DFT results

Compound & Space group & System & Functional & Remark & Result & experiment \\
\hline
Zr2Ti2BiSb & #107 & - & hybrid DFT (HSE06) & - & DOS within ~0.2 eV of EF 0.482 states/eV per atom & - \\
ZrNi6Si4 & #187 & - & BEEF-vdW & doubtful: the average over energy may be far from the value at the Fermi level itself, and can even change the other way & DOS within ~0.4 eV of EF 0.522 states/eV per atom & - \\
CdS & P42/mnm & -2.4% uniaxial strain along [110] & evGW@r2SCAN & - & calculated minimum direct band gap 2.569 eV & unstrained CdS (P63mc): band gap 2.4 eV (295 K) \\
Ga2Al3N5 & #160 & - & DFT-PBEsol & without LO-TO splitting & ω_max(Γ) 815 cm^-1 & - \\